First-principles data

an O vacancy near the interface of amorphous Al2O3 on bixbyite In2O3(001), 4.8 Å into the bixbyite In2O3 from interface 2, total charge 0, reaction: the O vacancy + H2 → 2 H on its cations / HISS (remark: one path at one site in one model; not checked against measurements) / forward energy barrier 0.71 eV / reverse activation energy 1.73 eV / reaction energy ΔEr (EFS − EIS) -1.02 eV